First-principles data

1. InGaZnO4 in the amorphous phase, Zn atom (bonded to 4 O; 2.58 Å from the defect) at interstitial H (charge +1; as a hydroxyl; nearest metals Ga at 2.3 Å, Ga at 2.4 Å, Zn at 2.6 Å, Zn at 2.6 Å and Ga at 2.9 Å): HSE06 on r²SCAN geometries (remark: such values missed their lab check; a learned potential made the glass; the sign means little, as η is near 1) ⁶⁷Zn quadrupole coupling C_Q (eQV_zz/h) 19.4 MHz